LaAu2Li2 (space group I4/mmm) / GAM / mean density of states in a window of roughly ±0.2 eV centred on EF: 0.748 states/eV per atom
Ba5Bi2OSe (space group P4/mmm), lattice fixed to that of Ba5Bi2OTe / DFT-HSE06 / calculated band gap Eg: 1.09 eV
Hf3SnSi (space group Cmmm) / DFT-PBEsol / formation energy per atom: -0.61 eV/atom
BaCr3O4 (space group Cmmm), on the lattice of BaMn3O4 / DFT-r2SCAN / average nearest-neighbor distance: 2.085 Å / mean Cr-site bond distance (CN = 4): 1.988 Å
Mo4Rh8Co3Ru (space group Cm) / DFT-r2SCAN / average volume per atom: 13.5 Å^3/atom
BaPbAu2As2 (space group P-3m1) / EV93 / mean density of states in a window of roughly ±0.2 eV centred on EF: 0.144 states/eV per atom
WCr2PtN (space group P4/mmm) / DFT-HSE06 / mean density of states in a window of roughly ±0.4 eV centred on EF: 0.498 states/eV per atom / largest single-site spin moment (m_max): 2.522 μ_B
ZrSnSi2O8 (space group I-4) / DFT (LDA) / calculated band gap Eg: 2.93 eV